First-principles data

Ba6GePd2 in Fmmm by r2SCAN+rVV10 => average Bader volume of Ba 41.0 Å3, average Bader volume of Pd 38.7 Å3, average Bader volume of Ge 41.7 Å3
LaNiPdSb2 in P4/nmm by DFT-r2SCAN => average Bader volume of La 23.1 Å3, average Bader volume of Ni 15.5 Å3, average Bader volume of Pd 21.4 Å3, average Bader volume of Sb 24.4 Å3